Calculated properties

compound	symmetry	system	method	remark	result
Al(CH3)3* → Al(CH3)2* + CH3* on the (111) face of Al3Sc, Al/Sc-terminated, with 2.5 acac nm⁻² preadsorbed	-	2.03 nm² cell, acac: acetylacetonate	rev-vdW-DF2	this method puts whole depositions too far uphill; the layer rearranges into a higher form than its reference, and a lower one may exist	reaction energy (each species adsorbed separately) -0.54 eV
aqueous cleavage of the Si-As bond of SiH2(OH)-AsH2 (a cluster model of arsenic-doped silicon) by F⁻ with NH4⁺	-	3 additional explicit water molecules, 1 M preassociated etchant, associative pathway	r2SCAN-D4/SMD//B3LYP-D4	this method missed its lab check	Gibbs energy of the product complex relative to the separated reactants (25 °C) -41.1 kJ/mol
Ru(0001)-(1×1)-H with H in all fcc hollows	-	C atom (bonded to 3 F, and to Ru of the surface) of intact adsorbed CF3, 0.99 nm⁻² coverage	PBEsol ΔSCF on r2SCAN+rVV10 geometries	not checked against measurements; at best metastable, as a reacted form is lower	core-level C 1s binding-energy shift (relative to C bonded to 4 H in gaseous CH4, after adding the adsorbate-free surface's work function) 3.53 eV
α-cristobalite SiO2(101) surface with 4.9 single silanol groups per nm²	-	band of the bend of OH bonded to Si (mixed with the Si-O stretch of OH bonded to Si; one mode per cell) at the reacting site before the step O-Hf(OMe)3* → O-HfH(OMe)2* + H2C=O (earlier: Hf(OMe)4 monomer binds at O-H and loses OMe as MeOH), in-plane cell area of 1.6 nm²	PBEsol	not checked against measurements	infrared intensity (per cell, field normal to the surface) 2.6 km/mol
SiGe (F-43m) with a substitutional beryllium concentration of 1.5×10²¹ cm⁻³ (6.25% of the germanium sublattice)	-	chemically ordered alloy, periodic neutral impurities, r2SCAN lattice of the undoped host, spin-orbit coupling neglected	r2SCAN	not checked against measurements	band velocity relative to the undoped band's (corrected for the array's band folding, at the Fermi surface) 0.99; spectral weight kept by the unfolded band (at the Fermi surface) 82 %; share of the band on Be (at the Fermi surface) 3.8 %; share of the band on the replaced atom before doping (at the Fermi surface) 3.7 %
a-Ga-Zn-O (cation ratio Ga:Zn = 5:1)	-	O atom (bonded to 3 Ga; 2.63 Å from the defect) at interstitial H (charge -1; as H on metal; nearest metals Ga at 1.6 Å, Ga at 2.3 Å, Ga at 2.6 Å, Ga at 3.0 Å and Ga at 3.2 Å)	r2SCAN	not checked against measurements; a learned potential made the glass; usually not the lowest form at this charge; without the cell's charged background, about 0.2 eV higher per unit of positive charge; with the core hole its sign may differ	initial-state O 1s binding-energy shift (relative to its element's mean in the defect-free film) 0.24 eV; initial-state O 1s binding-energy shift (relative to the same atom without the defect) -0.12 eV
RuTi	Pm-3m, #221	Sc-on-Ru substitution	r2SCAN	not checked against measurements; may not be converged with the cell's size	solution energy (against bulk Sc and bulk Ru) 2.88 eV
C2H5* → CH3CH* + H* on Ir(100)	-	-	rev-vdW-DF2	this method missed its lab check	activation barrier from the adsorbed reactant 0.11 eV
SiO2 on Si0.75Ge0.25(001) strained to Si	-	Si dangling bond (backed by two Si and one Ge, a model of the Pb1 centre) with P in place of the Si near the interface, 1.0 Å into the Si0.75Ge0.25 from interface 1	HISS	one site in one model; shallow levels aren't counted	stable charge across the gap of Si0.75Ge0.25 0.00 e
4-layer GaSe stack with AbbA BaaB AccA CaaC stacking	-	anion positions in capital letters, lowest atomic plane first	HSE06 on r2SCAN+rVV10 geometries	not checked against measurements	valence band maximum relative to the vacuum above (at 0.08 of the way from Γ to M) -5.740 eV; share of the valence band maximum on layer 1 from the bottom 13 %; share of the valence band maximum on layer 2 from the bottom 36 %; share of the valence band maximum on layer 3 from the bottom 37 %; share of the valence band maximum on layer 4 from the bottom 14 %; conduction band minimum relative to the vacuum above (at Γ) -3.611 eV
amorphous In-Ga oxide (In:Ga = 1:2)	-	O atom (bonded to 2 In and 1 Ga; 3.33 Å from the defect) at an O vacancy (charge +2; the missing O was bonded to 1 In and 2 Ga; nearest metals In at 2.4 Å, Ga at 2.5 Å, Ga at 2.6 Å, Ga at 2.8 Å and Ga at 3.2 Å)	LAK on r2SCAN geometries	such values missed their lab check; a learned potential made the glass; includes a lasting rearrangement of the glass	quadrupole coupling C_Q of ¹⁷O 4.19 MHz
a regular Si-O bond near the interface of amorphous La2O3 on amorphous SiO2	-	2.7 Å into the amorphous SiO2 from interface 1, total charge 0, reaction: Si-O + HCl → Si-Cl + H-O	RPBE	one path at one site in one model; not checked against measurements	energy of the initial state relative to the neutral site alone and HCl in the gas 0.21 eV; energy of the transition state relative to the neutral site alone and HCl in the gas 3.44 eV; energy of the final state relative to the neutral site alone and HCl in the gas -0.28 eV
IrSi	Pnma, #62	Ni interstitial defect	PBEsol on r2SCAN geometries	not checked against measurements	solution energy (against bulk Ni) 0.70 eV
substrate-free ZrO2 film 6 cation layers thick, cut parallel to the (010) plane of the monoclinic P21/c crystal	-	with 2 adsorbed H2O per face in a 27 Å² surface unit cell	r2SCAN+rVV10	not checked against measurements; sensitive to the arrangement of H	magnitude of the difference between its faces' vacuum levels 0.00 eV; change in ionisation energy from the bare film (from the bulk band edge, mean of both faces) -2.01 eV
zinc-blende GaP	-	Nb-on-Ga substitution, net spin moment: 2 μB for charge 0, 1 μB for charge -1	HSE06 + one-dimensional multiphonon theory	the spin is unsure; from an extrapolated curve; such values missed their lab check badly, and real capture can be far faster	direct multiphonon capture cross-section at 300 K (electron capture at charge 0) 2.4e-15 cm²; direct multiphonon capture cross-section at 150 K (electron capture at charge 0) 3.5e-15 cm²; direct multiphonon capture cross-section at 450 K (electron capture at charge 0) 1.8e-15 cm²; direct multiphonon capture coefficient at 300 K (electron capture at charge 0) 4.5e-08 cm³/s; activation energy of the capture cross-section near 300 K (electron capture at charge 0) -0.02 eV
C dangling bond (backed by three Si, a C adatom over a second-layer C) with added F near the interface of nitrided SiO2 on the polar faces of 4H-SiC	-	depth 0.4 Å in the nitrided amorphous SiO2 from interface 1 with the Si-face (0001) 4H-SiC	HSE06	one site in one model; one charge is only metastable; a lower structure may be missing; this method missed its lab check	transition level above valence band of 4H-SiC (+2/0) -0.04 eV; transition level above valence band of 4H-SiC (+1/0) -1.17 eV